According to BEEF-vdW, Al3In9P2Sb10 (Cm) (remark: doubtful: it includes the strain energy of another functional's geometry) has an alloy formation enthalpy from the Pmm2 parent compounds In$_6$PSb$_5$ and Al$_6$PSb$_5$ of 5.766 meV/atom.